Relaxed structures from a DFT study of these cases:
- an O vacancy with 2 Al in place of 2 Hf beside it near the interface of amorphous HfO2 on amorphous InGaZnO4
- an O vacancy near the interface of amorphous HfO2 on amorphous InGaZnO4

They can include metastable forms and reference structures, such as a clean host or a free molecule. Learned potentials proposed many of the starting structures, and made any amorphous part.

A periodic cell (Al2Ga20Hf38In20O159Zn20), relaxed in r2SCAN:
259
Lattice="11 0 0 0 11 0 0 0 26.3517" pbc="T T T"
O 7.861 1.034 0.093
O 6.009 8.394 0.123
In 1.69 9.326 0.255
O 4.33 5.703 0.419
O 5.156 0.092 0.483
Ga 0.831 4.346 0.712
O 3.4 8.266 0.658
O 10.318 5.576 0.818
In 9.511 2.166 0.91
Zn 5.186 2.026 1.015
O 0.182 7.938 1.137
Zn 6.931 7.498 1.603
O 7.587 9.78 1.565
O 7.142 5.443 1.663
In 4.801 9.575 1.828
In 1.829 1.052 1.913
In 9.656 9.54 1.873
O 0.697 10.295 1.87
O 0.693 2.849 1.98
O 1.795 5.385 1.982
Zn 7.225 0.607 2.085
O 3.608 2.162 2.207
Ga 8.964 5.518 2.193
In 3.593 6.612 2.169
O 8.744 7.456 2.303
O 6.572 2.441 2.366
Ga 0.633 6.793 2.518
O 9.178 3.682 2.634
O 9.196 0.9 2.698
O 5.299 7.752 2.782
O 3.159 10.463 2.833
Zn 2.91 3.799 2.868
Zn 6.151 4.236 2.876
O 1.968 7.853 3.148
O 5.796 10.871 3.417
O 4.47 4.916 3.459
O 10.417 5.934 3.629
Ga 1.591 9.64 3.608
Zn 4.176 0.952 3.732
In 0.042 3.842 3.799
Zn 8.113 2.448 3.852
O 10.27 9.293 3.945
O 1.177 0.629 4.119
O 1.945 3.987 4.548
O 7.576 5.965 4.467
In 9.044 7.595 4.506
In 10.14 0.375 4.627
In 5.696 7.162 4.741
Ga 6.771 10.353 4.861
O 3.588 6.826 5.008
O 7.205 8.617 4.992
O 6.732 3.204 5.063
O 10.111 2.639 5.195
O 8.127 0.597 5.288
O 3.689 1.746 5.417
In 3.582 4.798 5.53
O 2.026 9.465 5.471
Ga 7.198 4.794 5.831
In 1.963 0.664 6.134
Zn 5.398 2.115 6.09
Ga 2.938 8.031 6.188
O 5.582 5.583 6.306
O 5.921 0.06 6.36
O 9.844 7.55 6.453
O 10.923 10.79 6.549
O 4.693 8.497 6.74
Zn 0.303 8.849 6.762
Ga 10.493 3.084 6.955
Ga 7.676 0.885 7.136
O 0.011 4.808 7.31
O 8.308 4.863 7.284
O 1.711 7.495 7.442
O 3.14 4.465 7.524
Ga 9.676 6.106 7.537
Ga 4.829 10.141 7.547
O 0.882 1.986 7.679
Zn 5.607 6.993 7.682
O 9.086 2.123 7.752
O 6.385 2.159 7.779
O 3.104 10.809 7.766
Zn 1.635 5.641 8.045
O 8.451 10.577 8.201
In 10.347 0.476 8.527
O 7.21 7.239 8.701
In 7.678 3.512 8.872
O 0.499 9.616 8.911
Ga 4.135 4.611 9.115
O 4.361 6.554 9.084
O 5.773 10.394 9.073
Zn 1.842 2.55 9.218
O 10.12 6.665 9.288
Ga 2.28 10.131 9.293
In 7.576 9.141 9.377
Zn 5.44 1.5 9.456
O 3.771 2.799 9.632
O 5.963 4.582 9.651
O 2.309 5.454 10.032
Ga 10.826 8.264 10.012
O 3.529 9.016 10.012
O 9.289 3.869 10.114
O 1.953 0.591 10.352
Ga 3.094 7.194 10.391
O 7.002 2.245 10.484
In 6.162 6.57 10.509
O 9.978 0.945 10.577
Ga 9.396 5.598 10.668
O 9.247 8.828 10.756
O 1.151 3.095 10.951
O 1.345 7.919 10.998
Ga 4.916 9.848 11.029
O 6.393 8.674 11.061
O 4.955 0.687 11.162
In 8.104 0.858 11.468
In 3.325 1.86 11.541
Zn 0.524 0.299 11.616
O 7.786 5.704 11.612
Ga 1.506 4.815 11.654
O 4.378 6.665 11.714
Zn 6.913 3.654 11.887
O 10.656 5.28 11.917
In 10.279 3.044 12.046
O 3.101 3.743 12.64
O 0.104 9.728 12.711
O 4.487 9.541 12.799
O 8.339 2.475 12.898
Ga 3.967 5.378 12.946
Ga 1.184 8.058 12.884
In 9.137 8.764 12.899
O 2.005 6.182 12.956
O 5.748 4.572 13.122
O 8.041 10.691 13.135
O 0.333 1.519 13.183
O 2.925 1.035 13.425
Zn 5.914 8.61 13.475
Zn 7.404 5.928 13.58
O 10.63 7.338 13.609
O 0.637 4.029 13.686
O 7.553 7.798 13.719
Al 0.282 5.722 14.132
Hf 1.953 2.608 14.18
Zn 3.465 10.331 14.215
Zn 0.021 10.882 14.249
O 2.256 8.651 14.295
Hf 7.86 1.109 14.748
O 4.111 5.634 14.805
O 6.063 2.259 15.049
O 7.306 4.95 15.229
O 4.977 8.224 15.249
Hf 5.435 4.166 15.294
O 9.471 0.158 15.445
Hf 3.149 7.315 15.45
O 10.008 5.405 15.463
O 1.431 6.083 15.584
O 3.543 2.959 15.717
O 8.947 2.583 15.78
O 1.009 2.418 15.901
O 1.02 10.866 15.851
O 6.652 10.923 15.904
Al 8.736 4.325 16.069
O 4.067 10.646 16.063
Hf 4.923 1.318 16.508
Hf 10.465 1.383 16.772
Hf 5.825 9.211 16.766
O 7.468 8.072 16.958
Hf 0.119 5.956 17.112
O 10.586 7.956 17.154
O 2.572 8.067 17.175
Hf 1.041 9.496 17.184
O 5.598 4.347 17.3
Hf 2.022 3.251 17.453
O 10.922 3.918 17.503
O 8.419 4.832 17.73
O 5.064 7.465 17.887
O 10.428 10.51 17.995
O 6.042 1.508 18.128
Hf 6.674 6.171 18.131
O 3.625 2.249 18.245
Hf 8.943 8.716 18.221
O 2.004 5.181 18.269
O 9.345 1.89 18.383
O 2.337 10.287 18.412
O 1.142 1.8 18.5
O 5.152 9.955 18.637
O 7.934 10.369 18.747
Hf 3.595 8.566 19.052
Hf 5.337 3.261 19.175
Hf 9.798 3.771 19.216
O 10.533 5.989 19.182
O 8.026 7.198 19.26
Hf 2.635 0.825 19.711
O 5.78 5.349 19.683
O 1.651 7.863 19.687
Hf 9.597 0.418 19.756
Hf 6.329 0.244 19.862
O 9.959 8.773 20.049
Hf 1.361 5.813 20.14
O 6.894 2.579 20.241
O 4.605 1.279 20.417
O 8.559 4.784 20.398
O 0.48 3.995 20.541
O 0.471 0.155 20.638
O 4.261 7.601 20.687
O 3.009 9.955 20.698
O 9.662 2.276 20.814
O 4.183 3.808 20.753
Hf 9.239 6.656 20.867
O 8.088 0.212 21.084
Hf 0.749 9.115 21.101
O 2.285 1.992 21.384
O 5.996 9.873 21.518
Hf 4.653 5.705 21.557
O 0.145 6.921 21.668
Hf 7.662 3.584 21.814
O 2.51 5.836 21.82
Hf 0.396 2.301 21.863
O 7.959 7.771 21.928
Hf 4.158 2.34 22.322
O 6.486 5.192 22.261
Hf 4.175 9.211 22.297
Hf 7.895 9.728 22.468
O 2.06 8.583 22.618
O 10.081 9.526 22.603
O 8.9 5.431 22.779
O 4.033 0.234 22.862
O 6.198 2.456 22.904
O 5.071 7.357 23.106
O 4.129 4.282 23.184
Hf 1.541 6.801 23.322
O 8.765 2.821 23.359
O 0.576 0.838 23.453
O 0.445 3.447 23.499
Hf 7.217 6.668 23.552
O 8.49 0.056 24.07
O 7.206 8.717 24.151
O 3.263 2.139 24.311
Hf 9.67 4.421 24.401
Hf 10.399 10.423 24.407
O 3.95 9.263 24.514
O 6.104 0.298 24.586
Hf 7.308 1.973 24.606
O 0.085 6.03 24.555
O 2.951 6.287 24.639
Hf 4.107 0.243 24.883
O 5.875 5.811 24.897
O 0.572 8.678 24.924
Hf 1.191 2.061 24.997
Hf 3.963 4.325 25.155
O 8.523 6.32 25.165
Hf 4.555 7.397 25.305
O 8.211 3.595 25.669
O 5.536 3.06 25.75
Hf 10.159 7.287 25.841
Hf 7.242 10.005 25.812
O 10.784 0.8 25.944
O 10.731 3.314 25.907
O 9.258 9.23 25.941
O 2.23 3.694 26.022
O 2.358 0.396 26.121
Zn 6.772 4.762 26.261

A periodic cell (Al2Ga20Hf38In20O159Zn20, charge +2), relaxed in r2SCAN:
259
Lattice="11 0 0 0 11 0 0 0 26.3517" pbc="T T T"
O 8.004 1.103 0.027
O 6.075 8.472 0.114
In 1.699 9.397 0.276
O 4.311 5.816 0.372
O 5.235 0.164 0.498
O 3.434 8.366 0.645
Ga 0.806 4.338 0.744
O 10.338 5.596 0.766
Zn 5.178 2.088 1.042
In 9.661 2.052 0.987
O 0.186 7.952 1.161
O 7.696 9.849 1.513
O 7.189 5.452 1.552
Zn 6.895 7.467 1.59
In 4.86 9.629 1.83
In 9.689 9.449 1.935
O 0.727 10.312 1.931
In 1.902 1.091 1.975
O 0.658 2.807 1.978
O 1.775 5.371 2.04
Zn 7.255 0.639 2.085
Ga 8.993 5.533 2.133
In 3.58 6.666 2.108
O 3.632 2.261 2.3
O 6.592 2.465 2.372
O 8.688 7.434 2.353
O 9.211 3.717 2.596
Ga 0.651 6.821 2.579
O 9.191 0.95 2.793
Zn 6.181 4.281 2.762
O 5.274 7.786 2.787
O 3.231 10.551 2.831
Zn 3.017 3.921 3.013
O 2.027 7.865 3.159
O 4.582 5.072 3.401
O 5.857 10.887 3.425
O 10.409 5.95 3.646
Ga 1.721 9.675 3.6
Zn 4.278 1.034 3.768
Zn 8.155 2.499 3.82
In 0.039 3.848 3.8
O 10.16 9.219 4.005
O 1.173 0.609 4.154
O 7.453 5.846 4.539
O 1.926 3.965 4.624
In 8.917 7.525 4.576
In 10.139 0.294 4.661
In 5.536 6.913 4.698
Ga 6.725 10.222 4.893
O 7.032 8.456 5.024
O 6.837 3.045 5.137
O 10.093 2.654 5.201
O 3.465 6.571 5.18
O 8.144 0.384 5.365
O 2.225 9.493 5.4
O 3.688 1.877 5.457
In 3.443 4.565 5.868
Ga 7.127 4.662 5.907
In 1.997 0.592 6.124
Zn 5.449 1.998 6.101
Ga 2.841 7.952 6.166
O 5.795 10.949 6.331
O 5.439 5.272 6.459
O 9.663 7.504 6.58
O 10.947 10.658 6.578
O 4.586 8.296 6.837
Ga 10.522 3.102 6.943
Zn 0.14 8.757 6.918
Ga 7.772 0.854 7.124
O 8.217 4.837 7.382
O 1.59 7.505 7.424
O 0.908 1.931 7.545
O 10.92 4.817 7.507
Ga 4.739 9.993 7.495
O 6.477 2.068 7.738
Ga 9.558 6.096 7.72
O 9.168 2.105 7.787
Zn 5.347 6.764 7.774
O 3.046 10.696 7.778
O 2.944 4.351 7.925
Zn 1.537 5.734 8.236
O 8.441 10.577 8.28
In 10.403 0.453 8.51
O 7.024 7.114 8.716
Zn 2.084 2.651 8.853
In 7.707 3.408 8.886
O 0.441 9.595 9.042
O 5.681 10.215 9.051
In 7.472 9.027 9.225
O 4.007 2.391 9.308
Ga 2.261 10.006 9.315
Zn 5.605 1.195 9.376
O 4.319 6.239 9.385
Ga 4.27 4.305 9.455
O 9.989 6.842 9.506
O 3.526 8.831 9.941
O 6.124 4.364 10.046
O 9.142 4.054 10.234
O 1.745 5.858 10.202
O 7.214 1.899 10.322
Ga 10.707 8.451 10.331
O 2.139 0.453 10.418
O 10.063 0.973 10.567
O 1.047 2.97 10.553
In 6.098 6.492 10.575
Ga 2.926 7.213 10.663
O 9.022 9.195 10.764
Ga 9.455 5.714 10.879
Ga 4.838 9.765 11.047
O 6.344 8.605 11.121
O 3.555 4.017 11.232
O 5.155 0.568 11.277
O 1.254 8.171 11.327
In 8.2 0.434 11.367
In 3.487 1.794 11.362
Ga 1.596 4.472 11.394
Zn 0.71 0.475 11.623
In 10.072 2.851 11.655
O 7.911 6.254 11.727
Zn 6.653 3.146 11.8
O 4.174 6.657 12.033
O 10.705 5.016 12.152
In 8.203 8.488 12.658
O 3.974 9.399 12.653
O 0.029 10.089 12.709
O 8.17 2.2 12.797
Ga 3.885 5.005 12.892
O 0.221 1.915 13.135
O 5.63 4.258 13.085
O 10.081 7.57 13.088
O 2.125 4.178 13.226
Ga 0.849 8.495 13.161
O 7.836 10.539 13.167
O 3.019 1.281 13.324
Zn 7.063 5.777 13.441
Zn 5.045 8.028 13.403
Al 10.83 6.049 13.608
O 1.419 6.752 13.879
O 6.824 7.608 13.874
Zn 10.607 0.139 14.15
Zn 3.342 10.46 14.071
Hf 1.793 2.496 14.351
Hf 7.682 1.042 14.651
O 4.043 5.61 14.738
O 1.807 9.058 14.741
O 10.084 5.393 15.039
O 7.263 4.825 15.056
O 5.986 2.252 15.171
O 4.494 8.225 15.284
Hf 5.375 4.169 15.364
O 9.284 0.182 15.494
O 1.038 0.712 15.453
O 8.924 2.586 15.458
Hf 2.744 7.187 15.459
Al 8.801 4.301 15.6
O 3.519 2.979 15.767
O 6.302 10.852 15.761
O 0.723 3.202 15.939
O 3.521 10.835 15.982
O 1.67 5.71 16.528
Hf 4.821 1.248 16.561
Hf 10.432 1.629 16.61
Hf 5.725 9.089 16.623
Hf 1.58 10.074 16.683
Hf 10.76 6.167 16.94
O 7.385 8.075 16.943
O 10.516 8.077 16.906
O 8.605 5.776 17.213
O 2.533 8.285 17.153
O 5.72 4.512 17.329
Hf 2.244 3.712 17.408
O 9.233 4.423 17.364
O 10.86 10.868 17.675
O 5.024 7.495 17.924
O 6.045 1.617 18.078
Hf 8.971 8.767 18.1
Hf 6.599 6.323 18.208
O 9.365 1.979 18.275
O 3.562 2.289 18.251
O 0.822 2.751 18.394
O 5.209 10.061 18.385
O 2.485 10.551 18.354
O 8.088 10.492 18.492
O 2.72 4.968 18.887
O 10.789 5.792 18.942
Hf 3.575 8.655 19.023
Hf 5.342 3.317 19.206
Hf 10.14 3.644 19.316
O 8.165 7.299 19.269
Hf 9.823 0.384 19.548
Hf 6.485 0.331 19.73
O 5.842 5.409 19.749
O 1.754 7.894 19.71
Hf 2.813 0.887 19.828
O 10.126 9.183 19.766
O 6.953 2.599 20.197
O 8.652 4.717 20.193
Hf 1.525 5.854 20.177
O 4.729 1.312 20.401
O 0.723 0.261 20.521
O 3.179 10.03 20.632
O 9.915 2.166 20.696
O 4.344 7.688 20.653
O 0.478 4.163 20.831
O 8.251 0.191 20.88
O 4.388 3.814 20.887
Hf 9.293 6.543 20.88
Hf 0.822 9.207 21.026
O 2.398 2.12 21.424
O 6.119 9.944 21.405
Hf 4.699 5.788 21.592
O 0.145 7.065 21.562
Hf 7.698 3.667 21.756
Hf 0.503 2.315 21.94
O 2.582 5.946 21.883
O 8.125 7.795 21.887
O 6.564 5.275 22.257
Hf 4.301 9.275 22.266
Hf 8.009 9.774 22.34
Hf 4.274 2.413 22.411
O 2.145 8.714 22.548
O 10.213 9.593 22.49
O 8.983 5.408 22.645
O 4.162 0.3 22.858
O 6.334 2.518 22.898
O 8.977 2.805 23.13
O 5.143 7.424 23.067
O 4.2 4.351 23.252
Hf 1.584 6.964 23.335
O 0.699 0.839 23.459
Hf 7.269 6.756 23.545
O 0.572 3.444 23.587
O 8.614 0.101 23.949
O 7.263 8.815 24.054
O 3.32 2.166 24.349
Hf 9.779 4.416 24.301
Hf 10.501 10.408 24.352
Hf 7.553 1.923 24.461
O 0.136 6.058 24.475
O 4.044 9.332 24.479
O 6.207 0.371 24.596
O 2.97 6.422 24.621
Hf 4.205 0.291 24.904
O 5.952 5.96 24.911
O 0.676 8.663 24.886
Hf 1.263 2.057 25.049
O 8.614 6.392 25.055
Hf 3.932 4.402 25.21
O 8.164 3.689 25.328
Hf 4.601 7.48 25.297
Hf 10.227 7.294 25.796
O 9.329 9.226 25.841
Hf 7.338 10.039 25.782
O 10.884 0.724 25.927
O 5.449 3.219 25.873
O 10.689 3.279 25.918
O 2.21 3.725 26.056
O 2.45 0.432 26.169
Zn 6.786 4.733 26.17

A periodic cell (Al2Ga20Hf38In20O159Zn20), relaxed in r2SCAN:
259
Lattice="11 0 0 0 11 0 0 0 26.3517" pbc="T T T"
O 7.987 1.137 0.055
O 6.058 8.52 0.101
O 4.357 5.849 0.312
In 1.69 9.45 0.261
O 5.198 0.231 0.494
O 3.426 8.415 0.612
Ga 0.817 4.371 0.731
O 10.343 5.634 0.763
Zn 5.132 2.144 1.023
In 9.667 2.082 0.97
O 0.183 7.982 1.173
O 7.207 5.532 1.508
O 7.712 9.859 1.49
Zn 6.893 7.55 1.597
In 4.839 9.68 1.804
In 9.692 9.458 1.942
Zn 7.244 0.682 2.01
In 1.911 1.125 1.99
O 0.648 2.832 1.976
O 1.791 5.415 2.005
In 3.593 6.71 2.02
O 0.741 10.34 1.953
Ga 9 5.581 2.121
O 3.622 2.314 2.332
O 6.558 2.531 2.345
O 8.677 7.468 2.389
O 9.193 3.76 2.587
Zn 6.16 4.355 2.646
Ga 0.664 6.842 2.585
O 9.16 1.007 2.82
O 5.253 7.839 2.786
O 3.245 10.599 2.885
Zn 3.001 3.998 3.025
O 2.05 7.885 3.154
O 4.588 5.144 3.306
O 5.892 10.954 3.34
O 10.41 5.972 3.639
Ga 1.735 9.692 3.614
Zn 8.094 2.544 3.748
Zn 4.311 1.098 3.8
In 10.995 3.85 3.803
O 10.117 9.252 4.02
O 1.173 0.611 4.191
O 1.87 4.001 4.6
O 7.418 5.853 4.56
In 8.869 7.551 4.596
In 10.104 0.317 4.681
In 5.467 6.876 4.683
Ga 6.645 10.221 4.85
O 6.967 8.457 5.02
O 10.104 2.626 5.227
O 6.889 3.004 5.166
O 3.418 6.43 5.21
O 8.088 0.289 5.443
O 2.164 9.428 5.423
O 3.692 2.088 5.496
In 3.425 4.386 5.911
Ga 7.115 4.642 5.913
O 5.394 10.925 6.012
In 1.991 0.572 6.144
Zn 5.501 1.946 6.099
Ga 2.789 7.849 6.137
O 5.418 5.182 6.481
O 9.644 7.493 6.59
O 10.93 10.667 6.598
O 4.545 8.204 6.787
Zn 0.133 8.753 6.929
Ga 10.557 3.089 6.957
Ga 7.924 0.838 7.183
O 8.221 4.791 7.386
O 1.561 7.462 7.437
Ga 4.692 9.931 7.376
O 10.921 4.807 7.503
O 0.941 1.916 7.557
O 6.535 1.939 7.726
Ga 9.543 6.075 7.727
O 9.23 2.094 7.84
Zn 5.34 6.71 7.766
O 3.019 10.647 7.774
O 2.92 4.293 7.972
Zn 1.535 5.698 8.263
O 8.532 10.546 8.341
In 10.48 0.435 8.579
O 7.025 7.073 8.702
O 5.771 10.181 8.806
Zn 2.102 2.592 8.908
In 7.707 3.362 8.905
O 0.454 9.54 9.043
In 7.471 8.995 9.211
Zn 5.615 1.078 9.344
O 4.044 2.318 9.302
Ga 2.275 9.954 9.328
Ga 4.279 4.252 9.45
O 4.312 6.198 9.378
O 10 6.79 9.513
O 3.556 8.793 9.95
O 6.128 4.335 9.999
O 1.738 5.812 10.231
O 9.15 3.992 10.256
Ga 10.703 8.406 10.344
O 2.109 0.431 10.389
O 7.175 1.857 10.35
O 10.082 0.935 10.612
O 1.029 2.936 10.559
In 6.106 6.448 10.576
Ga 2.936 7.161 10.659
O 9.022 9.146 10.77
Ga 9.476 5.657 10.893
O 6.335 8.577 11.082
O 5.134 0.42 11.203
O 3.557 3.943 11.21
Ga 4.792 9.639 11.176
O 1.277 8.158 11.308
In 8.212 0.415 11.4
In 3.521 1.711 11.358
Ga 1.599 4.417 11.419
Zn 0.735 0.418 11.674
In 10.093 2.812 11.722
O 7.919 6.196 11.707
Zn 6.698 3.133 11.823
O 4.196 6.587 12
O 10.716 4.955 12.18
In 8.216 8.486 12.681
O 3.921 9.25 12.732
O 0.039 10.032 12.749
O 8.231 2.199 12.798
Ga 3.906 4.938 12.877
O 5.649 4.229 13.034
O 10.086 7.51 13.039
O 0.285 1.838 13.162
O 2.17 4.069 13.22
Ga 0.858 8.426 13.16
O 7.841 10.526 13.192
O 3.038 1.095 13.293
Zn 7.226 5.716 13.474
Zn 5.014 7.855 13.472
Al 10.808 5.997 13.653
O 1.427 6.683 13.831
O 6.839 7.544 13.833
Zn 10.723 0.107 14.219
Zn 3.307 10.309 14.191
Hf 1.911 2.387 14.347
Hf 7.722 1.085 14.718
O 4.015 5.557 14.698
O 1.745 8.97 14.802
O 7.293 4.71 15.02
O 5.97 2.235 15.121
O 10.015 5.422 15.067
Hf 5.404 4.163 15.338
O 4.472 8.091 15.31
O 9.366 0.271 15.497
Hf 2.683 7.108 15.496
O 1.076 0.527 15.617
O 8.804 2.636 15.672
O 3.539 2.922 15.725
O 0.872 3.002 15.903
O 6.506 10.919 15.881
Al 8.771 4.398 15.964
O 3.907 10.665 15.971
O 1.528 5.684 16.515
Hf 4.885 1.27 16.583
Hf 5.579 9.212 16.605
Hf 10.39 1.734 16.71
Hf 1.181 9.825 16.805
O 10.595 8.188 16.928
Hf 10.607 6.139 17.019
O 7.366 8.323 16.951
O 8.427 5.747 17.132
O 2.509 8.238 17.178
O 10.194 4.061 17.296
O 5.662 4.545 17.278
Hf 2.192 3.625 17.392
O 10.561 10.759 17.765
O 5.058 7.641 17.934
O 6.115 1.716 18.087
Hf 6.736 6.459 18.096
Hf 8.968 8.964 18.053
O 3.628 2.324 18.188
O 2.281 10.551 18.282
O 9.348 1.967 18.416
O 5.096 10.225 18.398
O 1.02 2.443 18.534
O 7.996 10.57 18.657
O 2.618 4.969 18.823
Hf 3.553 8.735 18.985
Hf 5.371 3.43 19.14
O 10.717 5.97 19.076
O 8.222 7.396 19.203
Hf 10.194 3.687 19.3
Hf 9.737 0.436 19.692
Hf 2.689 0.99 19.684
O 5.895 5.492 19.66
O 1.729 7.956 19.706
Hf 6.426 0.442 19.766
O 10.074 9.203 19.858
O 6.915 2.654 20.221
O 8.693 4.737 20.169
Hf 1.533 5.912 20.154
O 4.647 1.38 20.366
O 0.666 0.327 20.573
O 4.314 7.761 20.622
O 3.092 10.113 20.59
O 9.868 2.261 20.793
O 4.368 3.903 20.811
O 0.551 4.184 20.795
Hf 9.331 6.604 20.787
O 8.178 0.319 21.017
Hf 0.824 9.264 21.011
O 2.396 2.144 21.386
O 6.091 9.969 21.414
Hf 4.745 5.849 21.501
O 0.157 7.099 21.606
Hf 7.756 3.676 21.733
O 2.615 6.005 21.848
Hf 0.518 2.354 21.929
O 8.129 7.829 21.85
O 6.589 5.293 22.199
Hf 4.266 9.332 22.208
Hf 4.265 2.453 22.318
Hf 7.982 9.796 22.345
O 10.187 9.646 22.518
O 9.007 5.431 22.625
O 2.135 8.761 22.553
O 4.159 0.352 22.83
O 6.334 2.559 22.894
O 5.155 7.469 23.018
O 8.96 2.835 23.196
O 4.211 4.382 23.193
Hf 1.592 6.993 23.289
O 0.698 0.877 23.474
Hf 7.308 6.765 23.479
O 0.574 3.484 23.582
O 8.587 0.123 24.003
O 7.269 8.818 24.058
O 3.313 2.215 24.318
Hf 9.774 4.461 24.3
Hf 10.488 10.45 24.349
O 4.048 9.377 24.444
Hf 7.516 1.987 24.474
O 0.172 6.085 24.486
O 6.199 0.396 24.599
O 2.993 6.45 24.591
O 5.976 5.995 24.845
Hf 4.202 0.338 24.864
O 0.677 8.709 24.891
Hf 1.267 2.098 25.043
O 8.644 6.416 25.022
Hf 3.935 4.432 25.14
Hf 4.628 7.519 25.216
O 8.18 3.726 25.381
O 5.461 3.249 25.835
Hf 10.248 7.323 25.781
O 9.338 9.244 25.842
Hf 7.355 10.06 25.755
O 10.704 3.32 25.917
O 10.885 0.763 25.95
O 2.228 3.764 26.047
Zn 6.778 4.798 26.133
O 2.452 0.479 26.17
